The reaction HBpin → B(pin)* + H* (HBpin = pinacolborane) on bare (111) face of copper (0.88 nm² cell) was studied in r²SCAN+rVV10, where its B-H distance at the transition state (a bond that the reaction breaks) equals 1.70 Å, its lower bound on the transition state's imaginary frequency equals 679 cm-1 and its zero-point correction to the transition-state energy (relative to the separated reactants) equals -0.16 eV.